According to r2SCAN, the Si-Ti pair (Si_Hf–Ti_Hf) in polar orthorhombic hafnium(IV) oxide in Pca21 (charge state -1, C1 symmetry) has a mean Si–O distance over 3 neighbors of the defect Si atom in a 96-site cell with one k-point of 1.781 Å and a net integrated spin magnetization of 1 Bohr magnetons.
According to HSE06 at r²SCAN's lattice, the Si-O pair (Si_Al–O_i) in alpha-aluminum(III) oxide (charge state -1, C1 symmetry) has a mean Si–O distance over 3 neighbors of the defect Si atom in a 80-site cell with one k-point of 1.719 Å and a mean O–Al distance over 3 neighbors of the defect O atom in a 80-site cell with one k-point of 1.893 Å.